DFT results

crystal & symmetry & functional & remark & magnetization M [μB/atom] \\
\hline
neodymium antimonide NdSb$_2$ & Cmce, #64 & r2SCAN+rVV10 & 4f moments left out & 0.00 \\
strontium copper oxide SrCu$_2$O$_3$ & Cmmm, #65 & r2SCAN+U+rVV10 & - & 0.00 \\